* BN (F-43m), cleavage on the (100) plane, cut between atomic planes 0.90 Å apart, with B outermost on one side and N on the other: r2SCAN meta-GGA rigid separation energy (at a rigid opening of 1.05 Å) 13.987 J/m², rigid separation energy (at a rigid opening of 1.4 Å) 16.465 J/m², rigid separation energy (at a rigid opening of 1.9 Å) 17.690 J/m², rigid separation energy (at a rigid opening of 2.6 Å) 18.542 J/m², rigid separation energy (at a rigid opening of 3.6 Å) 18.798 J/m²
* Ru (ruthenium metal) (P6_3/mmc, No. 194), cleavage fracture on a (0001) plane decorated with Mn_Ru substitutional defects, 3.95 Mn per nm² or 1 per 4 primitive cells of the plane, neutral cell, cut between atomic planes 2.13 Å apart: r2SCAN meta-GGA (remark: r2SCAN probably overstates the clean faces' magnetism) rigid separation energy (at a rigid opening of 2.2 Å) 5.021 J/m², rigid separation energy (rigidly separated, far apart) 5.523 J/m²
* Pt3 Ti1 (Pm-3m, No. 221), mode I cleavage on (100), L12 structure, cut between atomic planes 1.96 Å apart, with Pt and Ti outermost on one side and Pt on the other: r2SCAN meta-GGA rigid separation energy (at a rigid opening of 1.4 Å) 3.701 J/m², rigid separation energy (at a rigid opening of 1.9 Å) 4.338 J/m², rigid separation energy (at a rigid opening of 2.6 Å) 4.729 J/m², rigid separation energy (at a rigid opening of 3.6 Å) 4.894 J/m², rigid separation energy (rigidly separated, far apart) 4.936 J/m²
* RhSi (rhodium monosilicide) (P2_13, No. 198), mode I cleavage on (100), B20 structure, cut between atomic planes 1.43 Å apart, with Rh and Si outermost on both sides: r2SCAN meta-GGA rigid separation energy (at a rigid opening of 1.4 Å) 2.568 J/m², rigid separation energy (at a rigid opening of 1.9 Å) 2.940 J/m², rigid separation energy (at a rigid opening of 2.6 Å) 3.180 J/m², rigid separation energy (at a rigid opening of 3.6 Å) 3.299 J/m², rigid separation energy (rigidly separated, far apart) 3.344 J/m²
* SiC (carborundum) (F-43m, No. 216), mode I cleavage on (100), cut between atomic planes 1.09 Å apart, with Si outermost on one side and C on the other: r2SCAN meta-GGA rigid separation energy (at a rigid opening of 1.05 Å) 7.364 J/m², rigid separation energy (at a rigid opening of 1.4 Å) 9.190 J/m², rigid separation energy (at a rigid opening of 1.9 Å) 10.133 J/m², rigid separation energy (at a rigid opening of 2.6 Å) 10.513 J/m², rigid separation energy (at a rigid opening of 3.6 Å) 10.649 J/m²
* InP (indium(III) phosphide) (F-43m, No. 216), mode I cleavage on (100), cut between atomic planes 1.48 Å apart, with P outermost on one side and In on the other: r2SCAN meta-GGA rigid separation energy (at a rigid opening of 0.15 Å) 0.061 J/m², rigid separation energy (at a rigid opening of 0.3 Å) 0.229 J/m², rigid separation energy (at a rigid opening of 0.45 Å) 0.481 J/m², rigid separation energy (at a rigid opening of 0.6 Å) 0.793 J/m², rigid separation energy (at a rigid opening of 0.8 Å) 1.259 J/m², rigid separation energy (at a rigid opening of 0.84 Å) 1.355 J/m²
* Cu (copper) (Fm-3m, No. 225), cleavage fracture on a (111) plane decorated with Mn_Cu substitutional defects, 18.09 Mn per nm² or 1 per primitive cell of the plane, neutral cell, cut between atomic planes 2.06 Å apart: r2SCAN meta-GGA rigid separation energy (at a rigid opening of 0.25 Å) 0.286 J/m², rigid separation energy (at a rigid opening of 0.45 Å) 0.727 J/m², rigid separation energy (at a rigid opening of 0.5 Å) 0.847 J/m², rigid separation energy (at a rigid opening of 0.65 Å) 1.200 J/m², rigid separation energy (at a rigid opening of 0.9 Å) 1.736 J/m², rigid separation energy (at a rigid opening of 1.4 Å) 2.505 J/m²
* TiO2 (titania) (I4_1/amd, No. 141), mode I cleavage on (101), anatase structure, cut between atomic planes 1.18 Å apart, with O outermost on both sides: r2SCAN meta-GGA rigid separation energy (at a rigid opening of 1.05 Å) 1.992 J/m², rigid separation energy (at a rigid opening of 1.4 Å) 2.336 J/m², rigid separation energy (at a rigid opening of 1.9 Å) 2.595 J/m², rigid separation energy (at a rigid opening of 2.6 Å) 2.743 J/m², rigid separation energy (at a rigid opening of 3.6 Å) 2.807 J/m², rigid separation energy (rigidly separated, far apart) 2.824 J/m²
* Sb (elemental antimony) (R-3m, No. 166), mode I cleavage on (0001), A7 structure, cut between atomic planes 2.37 Å apart: r2SCAN meta-GGA rigid separation energy (at a rigid opening of 1.05 Å) 0.137 J/m², rigid separation energy (at a rigid opening of 1.4 Å) 0.180 J/m², rigid separation energy (at a rigid opening of 1.9 Å) 0.227 J/m², rigid separation energy (at a rigid opening of 2.6 Å) 0.268 J/m², rigid separation energy (at a rigid opening of 3.6 Å) 0.290 J/m², rigid separation energy (rigidly separated, far apart) 0.298 J/m²
* Mo (molybdenum) (Im-3m, No. 229), cleavage fracture on a (100) plane decorated with Y_Mo substitutional defects, 2.52 Y per nm² or 1 per 4 primitive cells of the plane, neutral cell, cut between atomic planes 1.58 Å apart: r2SCAN meta-GGA (remark: r2SCAN probably overstates the clean faces' magnetism) rigid separation energy (at a rigid opening of 0.25 Å) 0.401 J/m², rigid separation energy (at a rigid opening of 0.45 Å) 1.015 J/m², rigid separation energy (at a rigid opening of 0.65 Å) 1.723 J/m², rigid separation energy (at a rigid opening of 0.9 Å) 2.591 J/m², rigid separation energy (at a rigid opening of 1.4 Å) 3.991 J/m², rigid separation energy (at a rigid opening of 2.2 Å) 5.320 J/m²
* GaN (gallium(III) nitride) (P6_3mc, No. 186), cleavage fracture on a (10-10) plane decorated with P_N substitutional defects, wurtzite structure, 1.51 P per nm² or 1 per 4 primitive cells of the plane, neutral cell, cut between atomic planes 1.84 Å apart, with Ga and N outermost on both sides: r2SCAN meta-GGA rigid separation energy (rigidly separated, far apart) 4.487 J/m²
* Zr (P63/mmc), cleavage on the (10-11) plane, cut between atomic planes 2.06 Å apart: r2SCAN meta-GGA (remark: r2SCAN probably overstates the clean faces' magnetism) rigid separation energy (at a rigid opening of 0.15 Å) 0.057 J/m², rigid separation energy (at a rigid opening of 0.3 Å) 0.203 J/m², rigid separation energy (at a rigid opening of 0.45 Å) 0.398 J/m², rigid separation energy (at a rigid opening of 0.6 Å) 0.602 J/m², rigid separation energy (at a rigid opening of 0.8 Å) 0.889 J/m², rigid separation energy (at a rigid opening of 0.99 Å) 1.172 J/m²
* AlN (aluminium nitride) (P6_3mc, No. 186), cleavage fracture on a (10-10) plane decorated with Bi_N substitutional defects, wurtzite structure, 1.62 Bi per nm² or 1 per 4 primitive cells of the plane, neutral cell, cut between atomic planes 1.79 Å apart, with Al and N outermost on both sides: r2SCAN meta-GGA rigid separation energy (at a rigid opening of 0.25 Å) 0.504 J/m², rigid separation energy (at a rigid opening of 0.45 Å) 1.238 J/m², rigid separation energy (at a rigid opening of 0.65 Å) 1.991 J/m², rigid separation energy (at a rigid opening of 0.9 Å) 2.811 J/m², rigid separation energy (at a rigid opening of 1.4 Å) 3.904 J/m², rigid separation energy (at a rigid opening of 2.2 Å) 4.609 J/m²
* HfSi2 (Cmcm), cleavage on the (100) plane, C49 structure, axes c < a < b, a cut that shares one atomic plane's atoms between the two sides, with 1 Hf and 1 Si per cell outermost on one side and 1 Hf and 3 Si per cell on the other: r2SCAN meta-GGA (remark: r2SCAN probably overstates the clean faces' magnetism; this cut was chosen for its relaxed work, and a flat one may break fewer bonds) rigid separation energy (at a rigid opening of 0.15 Å) 0.119 J/m², rigid separation energy (at a rigid opening of 0.3 Å) 0.394 J/m², rigid separation energy (at a rigid opening of 0.45 Å) 0.759 J/m², rigid separation energy (at a rigid opening of 0.6 Å) 1.159 J/m², rigid separation energy (at a rigid opening of 0.8 Å) 1.683 J/m², rigid separation energy (at a rigid opening of 1.05 Å) 2.271 J/m²
* Rh (metallic rhodium) (Fm-3m, No. 225), cleavage fracture on a (111) plane decorated with W_Rh substitutional defects, 4.0 W per nm² or 1 per 4 primitive cells of the plane, neutral cell, cut between atomic planes 2.19 Å apart: r2SCAN meta-GGA (remark: r2SCAN probably overstates the clean faces' magnetism) rigid separation energy (at a rigid opening of 0.25 Å) 0.478 J/m², rigid separation energy (at a rigid opening of 0.45 Å) 1.189 J/m², rigid separation energy (at a rigid opening of 0.65 Å) 1.929 J/m², rigid separation energy (at a rigid opening of 0.9 Å) 2.753 J/m², rigid separation energy (at a rigid opening of 1.4 Å) 3.908 J/m², rigid separation energy (at a rigid opening of 2.2 Å) 4.728 J/m²
* MoSi2 (moly disilicide) (P6_222, No. 180), mode I cleavage on (10-11), C40 structure, a cut that shares one atomic plane's atoms between the two sides, with Si outermost on both sides: r2SCAN meta-GGA (remark: r2SCAN probably overstates the clean faces' magnetism; treated as a metal, though r2SCAN gives it a small gap; this cut was chosen for its relaxed work, and a flat one may break fewer bonds) rigid separation energy (at a rigid opening of 1.05 Å) 3.012 J/m², rigid separation energy (at a rigid opening of 1.4 Å) 3.697 J/m², rigid separation energy (at a rigid opening of 1.9 Å) 4.187 J/m², rigid separation energy (at a rigid opening of 2.6 Å) 4.500 J/m², rigid separation energy (at a rigid opening of 3.6 Å) 4.691 J/m², rigid separation energy (rigidly separated, far apart) 4.774 J/m²
* InAs (indium(III) arsenide) (F-43m, No. 216), mode I cleavage on (111), cut between atomic planes 2.65 Å apart, with In outermost on one side and As on the other: r2SCAN meta-GGA rigid separation energy (at a rigid opening of 0.15 Å) 0.058 J/m², rigid separation energy (at a rigid opening of 0.3 Å) 0.195 J/m², rigid separation energy (at a rigid opening of 0.45 Å) 0.371 J/m², rigid separation energy (at a rigid opening of 0.6 Å) 0.564 J/m², rigid separation energy (at a rigid opening of 0.8 Å) 0.823 J/m², rigid separation energy (at a rigid opening of 1.05 Å) 1.127 J/m²